We ran HSE06 on trirutile-type Li$_{2}$TiF$_{6}$ (at 3 GPa) and found that its theoretical smallest direct gap is 6.780 eV.